First-principles data

crystal & symmetry & system & functional & result \\
\hline
Ca2LaO6Ta & I4/m, No. 87 & - & MACE-MPA-0 (machine-learned potential) & enthalpy of formation -3.16 eV atom⁻¹ \\
GeSi9 & I-4m2 & +1.6% uniaxial strain along [100] & GFN1-xTB (tight binding) & hole effective mass m_h* harmonically averaged over directions 0.296 m_0; strain energy per atom 2.068 meV atom⁻¹; stress along the uniaxial loading direction (positive for tension) 1.845 GPa \\
TiSi3Ge4 & P-43m & - & SevenNet-0 (machine-learned potential) & G_H 11.83 GPa; Hill-averaged Young's modulus 33.81 GPa; single-crystal elastic constant C11 96.33 GPa; single-crystal elastic constant C12 70.90 GPa; single-crystal elastic constant C44 11.27 GPa \\
CoAgAl2 & P4/mmm & -2.4% biaxial strain in the (001) plane & PBEsol & V/N 13.5 A^3/atom \\